Simulation summary

MPB, on r2SCAN with the gap of HSE06 gives Cd2Ge3O8 (P4332) a min. wavelength for anomalous dispersion (negative β_2) in a waveguide of 690 nm.

HSE06 hybrid DFT predicts that Po2 Rb1 Sc1 (R-3m) has a calculated band gap of 1.39 eV.